Calculated properties

formula & symmetry & system & experimental value & functional & remark & static dielectric constant \\
\hline
K2PdSe2 & Cmc21 & on the lattice of K2PdS2 & - & DFT-PBEsol & - & 9 \\
Li2Ga2S3Se & C2 & +4.5% shear strain between [001] and [010] & - & DFT-PBEsol & - & 8 \\
LuBiO3 (lutetium bismuth oxide) & R-3, no. 148 & under an applied pressure of 4 GPa & - & DFT-PBEsol & - & 25 \\
CsRbAuP & P21/m & - & - & DFT-PBEsol & doubtful & 14 \\
Na2LiTlI4 & Cmmm & - & - & DFT-PBEsol & - & 13 \\
Mg4ZnSe5 (magnesium zinc selenide) & I-4m2, no. 119 & - & - & DFT-PBEsol & - & 8 \\
Cs2NaScH6 (cesium sodium scandium hydride) & Fm-3m, no. 225 & - & - & DFT-r2SCAN & - & 9 \\
AsTeCl & P6_3mc, no. 186 & - & - & DFT (LDA) & doubtful & 34 \\
Rb2KI3 (rubidium potassium iodide) & P-3m1, no. 164 & - & - & DFT-PBEsol & - & 5 \\
AlInSSe2 & Cc, no. 9 & - & - & r²SCAN+D3(BJ) & - & 10 \\
CsLiPbF6 & P312 & - & - & DFT-PBEsol & - & 6 \\
TlInMo2O8 (thallium indium molybdenum oxide) & P-3m1, no. 164 & - & - & DFT-r2SCAN & - & 9 \\
Al4As3Sb & P-4m2, no. 115 & - & - & DFT-PBEsol & doubtful & 12 \\
SnSe2 (tin selenide) & I-42d, no. 122 & with the lattice vectors of GeSe2 & unstrained SnSe2 (P-3m1): static permittivity = 10 (along c, infrared reflectivity) & DFT-r2SCAN & - & 11 \\
LiCaTeI & R3m & - & - & DFT-PBEsol & - & 6 \\
two-layer pseudowollastonite (CaSiO3) & - & +2% isotropic strain within the (001) plane & unstrained CaSiO3 (α, C2/c): static permittivity = 6.82 (ceramic, microwave frequency) & DFT-PBEsol & - & 11 \\
B4AsP3 & Cm, no. 8 & - & - & DFT-PBEsol & - & 10 \\
BeTe (beryllium telluride) & P4_2/mnm, no. 136 & +2% axial strain along [110] at fixed cross-section & - & DFT-PBEsol & - & 8 \\
PoGa2Te4 & I4/m, no. 87 & - & - & DFT-PBEsol & doubtful & 22 \\
LiCdInSe3 (lithium cadmium indium selenide) & Cm, no. 8 & +1.2% isotropic strain within the (001) plane & - & DFT-PBEsol & doubtful & 10 \\
InGaSTe2 & Cc & -1.5% biaxial strain in the (001) plane, other dimensions held & - & DFT-r2SCAN & - & 12 \\
NaC2S2 & C2/m, no. 12 & - & - & DFT-r2SCAN & - & 8 \\
Mg2Cd3SeS4 & Cm, no. 8 & - & - & DFT-PBEsol & - & 8 \\
K3LiO2 (potassium lithium oxide) & Ibam, no. 72 & - & - & DFT-PBEsol & - & 11 \\